| formula | space group | case | method | remark | result |
|---|---|---|---|---|---|
| m-O₂Zr | - | complex of a Si atom occupying a Zr lattice site and the O vacancy, charge +1, spin 1/2, on the O site with 3 Zr at a mean 2.09 Å, about C1 symmetry, nucleus: O with 1 Si at 1.68 Å and 2 Zr at 2.20 to 2.24 Å, 3.78 Å from the atom with the most spin | DD-PBE0 on HSE06 geometries | this charge is never the stable one | ¹⁷O Fermi contact term -5.17 MHz; A_dip(¹⁷O) (A∥ = A_iso + 2A_dip) -1.30 MHz; ¹⁷O CQ -4.23 MHz; site spin magnetisation (Voronoi-cell integration) 0.018 electrons |
| low quartz (O₂Si) | - | complex of a C atom occupying a Si lattice site and a Hf atom occupying a Si lattice site, charge +1, spin 1/2, about C1 symmetry, nucleus: O with 2 Si at 1.60 to 1.62 Å, 2.52 Å from the atom with the most spin | r2SCAN on HSE06 geometries | in a test radical the isotropic part was over 25% off the all-electron value | ¹⁷O Fermi contact term -6.14 MHz; A_dip(¹⁷O) (A∥ = A_iso + 2A_dip) -14.9 MHz |
| alpha-Al2O3 | R-3c | C on Al's site next to Zn on Al's site, charge +2, spin 1, about C1 symmetry, nucleus: O with 3 Al at 1.86 to 2.06 Å, 2.73 Å from the atom with the most spin | HSE06 | - | ¹⁷O Fermi contact term -24.9 MHz; A_dip(¹⁷O) (A∥ = A_iso + 2A_dip) -59.1 MHz; ¹⁷O CQ -12.3 MHz; quadrupolar asymmetry parameter ηQ 0.22; site spin magnetisation (Voronoi-cell integration) 0.759 electrons; site-projected net spin of s character (PAW sphere) 0.012 electrons |
| wurtzite ZnO | P63mc | Li on Zn's site next to Li on Zn's site, charge -1, spin 1/2, about C1 symmetry, nucleus: O with 2 Zn at 1.98 to 1.99 Å and 1 Li at 2.04 Å, with the most spin | r2SCAN on HSE06 geometries | in a test radical the isotropic part was over 25% off the all-electron value | ¹⁷O Fermi contact term -72.7 MHz; A_dip(¹⁷O) (A∥ = A_iso + 2A_dip) -91.4 MHz |
| hafnon (HfO₄Si) | - | Bi atom occupying a Hf lattice site, charge 0, spin 1/2, about D2d symmetry, nucleus: O with 1 Si at 1.63 Å, 1 Hf at 2.12 Å and 1 Bi at 2.35 Å, 2.35 Å from the atom with the most spin, mean of 4 alike | PBEsol on HSE06 geometries | - | ¹⁷O Fermi contact term -8.58 MHz; A_dip(¹⁷O) (A∥ = A_iso + 2A_dip) -9.87 MHz; ¹⁷O CQ 3.00 MHz; site spin magnetisation (Voronoi-cell integration) 0.061 electrons |
| bixbyite In₂O₃ | Ia3̄ | complex of a Ga atom occupying an In lattice site and an O interstitial, charge +1, spin 1/2, on the In site with 6 O at a mean 2.19 Å, about C1 symmetry, nucleus: O with 1 Ga at 1.96 Å and 3 In at 2.18 to 2.29 Å, 2.57 Å from the atom with the most spin | PBEsol on HSE06 geometries | - | ¹⁷O Fermi contact term -4.36 MHz; A_dip(¹⁷O) (A∥ = A_iso + 2A_dip) -7.51 MHz; site spin magnetisation (Voronoi-cell integration) 0.045 electrons |
| beta-Ga₂O₃ | C2/m | complex of a Mg atom occupying a Ga lattice site and a Ga interstitial, charge +1, spin 1/2, on the Ga site with 6 O at a mean 2.00 Å, about C1 symmetry, nucleus: O with 2 Ga at 1.82 Å and 1 Mg at 2.05 Å, 2.92 Å from the atom with the most spin | r2SCAN on HSE06 geometries | this charge is never the stable one; in a test radical the isotropic part was over 25% off the all-electron value | ¹⁷O Fermi contact term -79.5 MHz; A_dip(¹⁷O) (A∥ = A_iso + 2A_dip) -14.3 MHz |
| HfO₂ | Pca2₁ | W atom occupying a Hf lattice site, charge -3, spin 1/2, about C1 symmetry, nucleus: O with 1 W at 2.03 Å and 3 Hf at 2.04 to 2.86 Å, 2.03 Å from the atom with the most spin | HSE06 | the electron may be partly the host's own | ¹⁷O Fermi contact term 1.18 MHz; A_dip(¹⁷O) (A∥ = A_iso + 2A_dip) -6.83 MHz; site spin magnetisation (Voronoi-cell integration) 0.054 electrons; integrated p spin density inside the atomic PAW sphere 0.018 electrons |
| MgO | Fm-3m | Os on Mg's site, charge +2, spin 1, about D4h symmetry, nucleus: O with 1 Os at 2.05 Å and 5 Mg at 2.14 to 2.21 Å, 2.05 Å from the atom with the most spin, mean of 4 alike | HSE06 | - | ¹⁷O Fermi contact term -1.58 MHz; A_dip(¹⁷O) (A∥ = A_iso + 2A_dip) -4.47 MHz; ¹⁷O CQ -4.55 MHz; quadrupolar asymmetry parameter ηQ 0.44; site spin magnetisation (Voronoi-cell integration) 0.047 electrons; integrated p spin density inside the atomic PAW sphere 0.027 electrons |
| rutile O₂Ti | P4₂/mnm | Cr atom occupying a Ti lattice site, charge +1, spin 1/2, about C1 symmetry, nucleus: O with 1 Cr at 1.84 Å and 2 Ti at 2.01 to 2.06 Å, 1.84 Å from the atom with the most spin | r2SCAN on HSE06 geometries | in a test radical the isotropic part was over 25% off the all-electron value | ¹⁷O Fermi contact term 1.72 MHz; A_dip(¹⁷O) (A∥ = A_iso + 2A_dip) -8.66 MHz |
| HfO₄Zr | Pc | S atom occupying an O lattice site, polar orthorhombic phase, Hf and Zr in alternate (001) planes, charge +3, spin 1/2, on the O site with 2 Hf and 1 Zr at a mean 2.11 Å, about C1 symmetry, nucleus: O with 1 S at 1.64 Å, 2 Hf at 2.22 to 2.31 Å and 1 Zr at 2.53 Å, 1.64 Å from the atom with the most spin | DD-PBE0 on HSE06 geometries | this charge is never the stable one | ¹⁷O Fermi contact term -7.97 MHz; A_dip(¹⁷O) (A∥ = A_iso + 2A_dip) -9.87 MHz; ¹⁷O CQ -9.77 MHz; site spin magnetisation (Voronoi-cell integration) 0.049 electrons |
| cubic O₃Y₂ | Ia3̄ | Ca atom occupying an Y lattice site, charge 0, spin 1/2, on the Y site with 6 O at a mean 2.28 Å, about C1 symmetry, nucleus: O with 4 Y at 2.22 to 2.37 Å, 2.99 Å from the atom with the most spin | HSE06 | a lower, rearranged state exists | ¹⁷O Fermi contact term -6.22 MHz; A_dip(¹⁷O) (A∥ = A_iso + 2A_dip) -6.52 MHz; ¹⁷O CQ 0.96 MHz; quadrupolar asymmetry parameter ηQ 0.40; site spin magnetisation (Voronoi-cell integration) 0.036 electrons; site-projected net spin of s character (PAW sphere) 0.001 electrons |
| rutile GeO₂ | - | Au atom occupying a Ge lattice site, charge 0, spin 1/2, about C2h symmetry, nucleus: O with 2 Ge at 1.86 Å and 1 Au at 1.98 Å, 1.98 Å from the atom with the most spin, mean of 2 alike | PBEsol on HSE06 geometries | - | ¹⁷O Fermi contact term -51.7 MHz; A_dip(¹⁷O) (A∥ = A_iso + 2A_dip) -7.85 MHz; ¹⁷O CQ 9.48 MHz; site spin magnetisation (Voronoi-cell integration) 0.049 electrons |